Simulation summary

[r²SCAN] CuScSnS3 (Cmc21): occupation n_3p per S atom = 4.8, occupied S 3p band center relative to the valence band maximum = -3.50 eV
[r²SCAN] SrBiO2I (No. 63): occupation n_6s per Bi atom = 1.7, occupied Bi 6s band center relative to the valence band maximum = -8.19 eV, occupation n_6p per Bi atom = 1.5, occupied Bi 6p band center relative to the valence band maximum = -3.10 eV, occupation n_2p per O atom = 5.1, occupied O 2p band center relative to the valence band maximum = -2.03 eV
[r²SCAN] Tl2AgInF6 (Fm-3m): occupation n_6s per Tl atom = 1.9, occupied Tl 6s band center relative to the valence band maximum = -3.83 eV, occupation n_6p per Tl atom = 0.4, occupied Tl 6p band center relative to the valence band maximum = -4.26 eV, occupation n_4d per Ag atom = 9.9, occupied Ag 4d band center relative to the valence band maximum = -0.87 eV
[r²SCAN] CsH2PO3 (No. 14): occupation n_5p per Cs atom = 6.0, occupied Cs 5p band center relative to the valence band maximum = -5.50 eV, occupation n_1s per H atom = 0.7, occupied H 1s band center relative to the valence band maximum = -4.32 eV, occupation n_3p per P atom = 1.5, occupied P 3p band center relative to the valence band maximum = -4.76 eV
[r²SCAN] Mg8PtZn2 (C2/m): occupation n_5d per Pt atom = 9.5, band center ε_5d − EF of occupied Pt states = -3.47 eV, occupation n_3d per Zn atom = 10, band center ε_3d − EF of occupied Zn states = -7.53 eV
[r²SCAN] Hf5Ge4 (No. 193): occupation n_5d per Hf atom = 3.1, band center ε_5d − EF of occupied Hf states = -2.28 eV, occupation n_4s per Ge atom = 1.3, band center ε_4s − EF of occupied Ge states = -9.06 eV, occupation n_4p per Ge atom = 3.0, band center ε_4p − EF of occupied Ge states = -3.12 eV
[r²SCAN] BaCu4As2 (Cmmm): occupation n_5p per Ba atom = 6.0, band center ε_5p − EF of occupied Ba states = -13.88 eV, occupation n_3d per Cu atom = 9.8, band center ε_3d − EF of occupied Cu states = -3.06 eV, occupation n_4s per As atom = 1.7, band center ε_4s − EF of occupied As states = -11.17 eV
[r²SCAN] Tl3RuO7 (No. 55): occupation n_6s per Tl atom = 0.8, band center ε_6s − EF of occupied Tl states = -5.83 eV, occupation n_6p per Tl atom = 0.7, band center ε_6p − EF of occupied Tl states = -3.58 eV, occupation n_4d per Ru atom = 5.5, band center ε_4d − EF of occupied Ru states = -4.36 eV
[r²SCAN] Hf3SnC2 (P63/mmc): occupation n_5d per Hf atom = 2.9, occupation n_5s per Sn atom = 1.4, band center ε_5s − EF of occupied Sn states = -7.92 eV, occupation n_5p per Sn atom = 2.8, band center ε_5p − EF of occupied Sn states = -3.44 eV, occupation n_2p per C atom = 3.3
[r²SCAN] ScHfPd2Al4 (No. 38): occupation n_3d per Sc atom = 1.8, band center ε_3d − EF of occupied Sc states = -1.94 eV, occupation n_5d per Hf atom = 3.0, band center ε_5d − EF of occupied Hf states = -2.25 eV, occupation n_4d per Pd atom = 9.3, band center ε_4d − EF of occupied Pd states = -4.28 eV
[r2SCAN+U] Rb5Np2Cl12 (No. 2): occupation n_4p per Rb atom = 6.0, band center ε_4p − EF of occupied Rb states = -10.12 eV, occupation n_6d per Np atom = 1.9, occupation n_5f per Np atom = 3.9, band center ε_5f − EF of occupied Np states = -1.32 eV, occupation n_3p per Cl atom = 5.5
[r²SCAN] YScRh2 (No. 225): occupation n_4d per Y atom = 2.1, band center ε_4d − EF of occupied Y states = -2.82 eV, occupation n_3d per Sc atom = 1.7, band center ε_3d − EF of occupied Sc states = -2.48 eV, occupation n_4d per Rh atom = 8.4, band center ε_4d − EF of occupied Rh states = -2.71 eV
[r²SCAN] YAg2Ga2 (No. 139): occupation n_4d per Y atom = 2.0, band center ε_4d − EF of occupied Y states = -1.98 eV, occupation n_4d per Ag atom = 9.7, band center ε_4d − EF of occupied Ag states = -5.19 eV, occupation n_4s per Ga atom = 1.2, band center ε_4s − EF of occupied Ga states = -6.88 eV
[r2SCAN+U] CoSnF4 (No. 5): occupation n_3d per Co atom = 7.1, occupied Co 3d band center relative to the valence band maximum = -2.35 eV, occupation n_5s per Sn atom = 1.7, occupied Sn 5s band center relative to the valence band maximum = -3.64 eV, occupation n_5p per Sn atom = 0.9, occupied Sn 5p band center relative to the valence band maximum = -3.78 eV
[r2SCAN+rVV10] GeSb4Te4 (P-3m1): occupation n_4s per Ge atom = 1.9, band center ε_4s − EF of occupied Ge states = -7.89 eV, occupation n_4p per Ge atom = 2.2, occupation n_5s per Sb atom = 1.9, band center ε_5s − EF of occupied Sb states = -9.45 eV, occupation n_5p per Sb atom = 3.0
[r²SCAN] La3Rh2PtSn3 (No. 189): occupation n_5d per Pt atom = 8.9, band center ε_5d − EF of occupied Pt states = -3.59 eV, occupation n_5s per Sn atom = 1.3, band center ε_5s − EF of occupied Sn states = -7.51 eV, occupation n_5p per Sn atom = 2.7, band center ε_5p − EF of occupied Sn states = -2.67 eV